First-principles data

ZrAg in R-3m
functional: PET-MAD-S 1.6 (machine-learned potential)
G_Hill: 12.14 GPa
aggregate Young's modulus Y (VRH): 34.40 GPa
relative energy E_rel (reference: P4/nmm structure): 284.7 meV/atom
polycrystalline Poisson's ratio ν (Hill average): 0.417
polycrystalline longitudinal sound velocity: 3.240 km/s
isotropic aggregate VS: 1.224 km/s

TiSiO4 in P2/c, at 8 GPa
functional: SevenNet-0+D3(BJ) (machine-learned potential)
mean atomic volume: 9.6 A^3/atom

ordered Ta0.6Nb0.4C in C2/m, monoclinic, -1.2% biaxial strain in the (001) plane
functional: DFT (PBE)
a: 10.39 angstrom
b: 3.128 angstrom
unit cell dimension c: 7.798 angstrom
theoretical density: 11.85 g/cm3
average nearest-neighbor distance: 2.215 angstrom
shortest center-to-vertex distance in the C coordination polyhedron: 2.209 angstrom

HfS2SnTe2 in P3m1, trigonal, +0.5% biaxial strain in the (0001) plane
functional: optB88-vdW
density of states within about 0.2 eV of the Fermi energy: 0.260 states/eV per atom

3R-MoS2 in R3m, +1.5% biaxial strain in the (0001) plane, other dimensions held
functional: GW (G₀W₀@PBE)
theoretical energy gap: 1.13 eV

HfZrSiGe in Pm
functional: r2SCAN meta-GGA
remark: doubtful: it includes the strain energy of another functional's geometry
ΔHf: -0.83 eV per atom

Co4Fe2PbSi in R-3m, rhombohedral, +1% biaxial strain in the (0001) plane
functional: DFT (PBEsol)
magnetic moment per atom: 1.20 μB per atom

Al2LuO6Y in P-3m1, trigonal, -1.2% biaxial strain in the (0001) plane
functional: DFT (PBEsol)
E(ε) − E(0): 2.800 meV/atom
mean in-plane stress σ∥ (positive = tensile): -3.154 GPa